Simulation summary

ordered Mg0.2Cd0.4Zn0.4Te (11-20) surface (space group R3m, rhombohedral), t_film = 4.5 Å by DFT-LDA -> IP 5.67 eV
BaSnS2 (space group P21/c), (010) surface, 18.7 Å film by GGA-PBE -> E_vac − E_CBM 2.12 eV
Mn2ZnAl (110) surface (space group P4/mmm, tetragonal), t_film = 3.8 Å by revPBE -> density of electronic states g(E) within roughly 0.2 eV on either side of the Fermi level 0.916 states/eV per atom, electron spin polarization in an energy window around EF -52.59 %, largest single-site spin moment (m_max) 3.427 μ_B
Mg2ZnO3 (space group P2_1/m, monoclinic), v_O⁰ (next to 5 Mg and 1 Zn), 24-atom supercell by HSE03 -> computed max. energy gap near EF 2.917 eV, computed occupied-unoccupied gap 2.917 eV
NiPt, (100)-oriented film, parent-cubic {111} orientation, thickness of about 9 Å, with replacement of the outermost platinum by ruthenium by r2SCAN meta-GGA -> computed Eg 0.00 eV
In3P2Sb (11-20) surface (space group P3m1, trigonal), t_film = 8.6 Å by GGA-PBEsol -> computed Eg 1.00 eV
PtNiSi2 (010) surface (space group Pmc2_1, orthorhombic), t_film = 11.7 Å by SevenNet-0 (machine-learned potential) -> surface energy per unit area 1.61 J/m2
WMoSi4 (space group C2/m), (100) surface, 7.8 Å film by PET-OMat-S (machine-learned potential) -> surface energy per unit area 2.18 J/m2
B20 PtAl (001) surface (space group P2_13, cubic), t_film = 9.8 Å by r2SCAN+rVV10 (remark: doubtful: it includes the strain energy of another functional's geometry) -> surface energy per unit area 1.81 J/m2
ZrTiSi2 (space group Pmn21), (110) surface, 9.7 Å film by GGA-PBE -> density of electronic states g(E) within roughly 0.2 eV on either side of the Fermi level 0.550 states/eV per atom
ordered Hf0.75Zr0.25O2 (space group Amm2, orthorhombic) by GGA-PBEsol -> cell length a 3.570 angstrom, b lattice parameter 7.139 angstrom, c-axis lattice parameter 10.30 angstrom
ordered SnS0.75Se1.25 (space group Pm, monoclinic), two-dimensional (2D) nanosheet, 2 monolayers by PBE+D3(BJ) (remark: doubtful) -> average electron effective mass 0.34 m_e